L21 VNi₂Al, Cu-on-Ni substitution, sublattice concentration 1/16
functional: r2SCAN+rVV10
electronic density of states near the Fermi level (within about 0.4 eV): 0.881 states/eV per atom

CaZn₂Si₂ in I4/mmm, No. 139
functional: DFT (PBEsol)
electronic density of states near the Fermi level (within about 0.2 eV): 0.203 states/eV per atom

PdNiIn3 in P-3m1, (10-10) surface, 11.5 Å film
functional: HSE06 hybrid DFT
electronic density of states near the Fermi level (within about 0.2 eV): 0.357 states/eV per atom

ZrBrCl in P2₁/m, No. 11, 2D form, number of layers: 2
functional: rVV10
directionally averaged hole effective mass (harmonic mean): 0.933 mₑ

Zr₄Cu₂Au₂AlGa₃ in Cmm2, No. 35
functional: MACE-MPA-0 (machine-learned potential)
mean atomic volume: 19.6 A^3/atom

Ir4PbGe3 in Pm
functional: r2SCAN meta-GGA
electronic density of states near the Fermi level (within about 0.4 eV): 0.403 states/eV per atom

RhSi₂ in Cmce, No. 64, neutral missing Rh atom, cell size N_atoms = 48
functional: SOGGA
electronic density of states near the Fermi level (within about 0.4 eV): 0.325 states/eV per atom

In₃Ga₃P₂As₄ in C222, No. 21
functional: MACE-MPA-0+D3(BJ) (machine-learned potential)
bulk modulus: 67 GPa

(100)-oriented β-RbCrCl₃ surface, t_film = 18.0 Å
functional: AM05
remark: not the ground state
electron affinity χ: 3.07 eV

Ca₂CdI₆ in C2/m, No. 12, 2D form, number of layers: 3
functional: TASK
theoretical smallest direct gap: 3.992 eV

VMo₂TaS₈ in P-6m2, No. 187, neutral native S interstitial, cell size N_atoms = 36
functional: rVV10
remark: doubtful: the cells may differ in a second way, such as a distortion that only some of them made, so their differences needn't come from the stated change
electronic density of states near the Fermi level (within about 0.4 eV): 0.338 states/eV per atom
spin polarisation near the Fermi level: -14.96 %
net spin magnetic moment per cell: 2.142 μ_B
largest single-site spin moment (m_max): 0.649 μ_B

GeO2 in Ama2, Se substituting for O (site 2 of 3), 1 in 24
functional: r2SCAN meta-GGA
substitution energy E_sub: 2.60 eV

TaAgPt₃ in Cm, No. 8
functional: SevenNet-0 (machine-learned potential)
modulus of rigidity (Hill average): 42.97 GPa
Young's modulus E in the Hill approximation: 120.7 GPa
highest Γ-point phonon frequency of the simulation cell: 156.9 cm-1
E_mix (ref. TaAg₄ and TaPt₄, both I4/m): -53.03 meV/atom
Hill-averaged Poisson ratio: 0.404
longitudinal wave speed cL in a polycrystal: 3.873 km s⁻¹

Sc₄CNO₂ in I4/mmm, No. 139, Zr-on-Sc substitution (next to 1 C, 1 N and 4 O), sublattice concentration 1/16
functional: DFT-LDA
electronic density of states near the Fermi level (within about 0.4 eV): 0.213 states/eV per atom

In₆Se₅S in P3m1, No. 156
functional: HSE06+D3(BJ)
theoretical largest energy gap near the Fermi level: 1.188 eV
theoretical energy gap between occupied and unoccupied states: 1.188 eV

In₇P₃As₄ in R3, No. 146, Ge-on-As substitution (site 2 of 2), sublattice concentration 1/8
functional: r2SCAN+D3(BJ)-ATM
remark: doubtful
net spin magnetic moment per cell: 0.250 μ_B
largest single-site spin moment (m_max): 0.043 μ_B